Within DFT (LDA), alpha-ThSi2-type lanthanum digermanide is found to have an average DOS within approximately ±0.4 eV of the Fermi level of 0.401 states/eV per atom.